[r2SCAN+rVV10] Sc2HfS5 (C2/m, no. 12): ΔE_f = -2.04 eV/atom
[DFT (r2SCAN)] MnPtCu (Pmm2, no. 25): ΔE_f = -0.47 eV/atom
[DFT (r2SCAN)] Li3WO4(OH) (Cc): ΔE_f = -2.17 eV/atom
[DFT (r2SCAN)] Ru2O3 (Pbcn): ΔE_f = -0.94 eV/atom
[DFT (r2SCAN)] In7Ge3 (P-3, no. 147): ΔE_f = 0.03 eV/atom
[DFT (r2SCAN)] CaRu2Se5 (Pca2_1, no. 29): ΔE_f = -0.91 eV/atom
[DFT (r2SCAN)] BaVC (Cm, no. 8): ΔE_f = -0.34 eV/atom
[r2SCAN+U+rVV10] Cs2NaLuAl2V8Si14O46 (P1, no. 1): ΔE_f = -2.90 eV/atom
[r2SCAN+rVV10] TaS3 (P-1, no. 2): ΔE_f = -0.89 eV/atom
[DFT (r2SCAN)] Cu3ZrO5 (P-1, no. 2): ΔE_f = -1.56 eV/atom
[DFT (r2SCAN)] Sr2Sc2O5 (Pnma, no. 62): ΔE_f = -3.44 eV/atom
[DFT (r2SCAN)] Mg2ZnO3 (P-3m1, no. 164): ΔE_f = -2.49 eV/atom
[DFT (r2SCAN)] Sr3BiO5 (P1, no. 1): ΔE_f = -2.33 eV/atom
[DFT (r2SCAN)] YCoHfN3 (R3m, no. 160): ΔE_f = -1.31 eV/atom
[DFT (r2SCAN)] BaPoO3 (Imma, no. 74): ΔE_f = -1.96 eV/atom
[r2SCAN+U] cotunnite-type MnF2 (Pnma, no. 62): ΔE_f = -2.90 eV/atom [observed: MnF2 (P42/mnm): formation enthalpy = -795.5 kJ/mol, or -2.748 eV/atom (298 K)]